* Ga1 N2 S1 Zr4 (P-6m2): HSEsol average DOS within approximately ±0.4 eV of the Fermi level 0.329 states/eV per atom
* Ba1 Ge4 Rh6 (P-6m2), neutral barium antisite on the rhodium site (BaRh) (5-fold site), 33-atom cell, μi = μi(pure element): PET-MAD-S 1.6 (machine-learned potential) energy of formation 4.02 eV